Calculated properties

[rev-vdW-DF2] CH3CHCHC adsorbed on Ni/Si-terminated NiSi(111): smallest bond length between C of the adsorbate and Si of the surface = 1.89 Å, smallest bond length between C of the adsorbate and Ni of the surface = 1.92 Å, r_max(C–C), adsorbate-internal bonds = 1.53 Å, max. C-H bond length (adsorbate) = 1.11 Å